Simulation summary

Calculations on cobalt incorporated on the aluminum site in melt-quenched amorphous Al$_{25}$Hf$_{12.5}$O$_{62.5}$ with HSE06 (remark: this method failed its lab check; a learned potential made the glass) yield a standard deviation over sites of the transition level above valence band (+1/0) of 0.34 eV, a standard deviation over sites of the transition level above valence band (0/-1) of 0.14 eV and a standard deviation over sites of the transition level above valence band (-1/-2) of 0.34 eV.

Calculations on europium incorporated on the silicon site in melt-quenched amorphous Si$_{42.86}$N$_{57.14}$ (at.%) with HSE06 (remark: this method failed its lab check in oxides; a learned potential made the glass) yield a standard deviation over sites of the transition level above valence band (0/-1) of 0.36 eV and a standard deviation over sites of the transition level above valence band (-1/-2) of 0.66 eV.